First-principles data

Ru(0001) (clean surface), reaction [C6H15O3Si]* + Ru(PhEt)(Et-chd) → [C6H15O3Si]Ru(PhEt)* + Et-chd (Ru(PhEt)(Et-chd) = (1-ethyl-1,4-cyclohexadiene)(ethylbenzene)ruthenium) at a full inhibitor layer of trimethoxy(propyl)silane (bound by Si(nPr)(OMe)3 → SiC6H15O3* + ½ H2; 1.9 per nm²), 1.57 nm² cell
functional: r2SCAN+rVV10
remark: not checked against measurements; a spectator ligand has slipped on or left its metal
reaction energy (from the separated reactants to the separated products): 2.06 eV